Computed values

compound  symmetry  case  theory  density of states within about 0.4 eV of the Fermi energy [states/eV per atom]
BAlPSb  Pmm2  -  r²SCAN  0.258
YZnPb  P6<sub>3</sub>/mmc  -  LDA  0.201
In4ZnS3  P2/c  -  PBEsol  0.293
TaMo<sub>3</sub>Se<sub>8</sub>  P-6m2  biaxially strained by +1.6% in the (0001) plane, cell otherwise fixed  r2SCAN+rVV10  0.197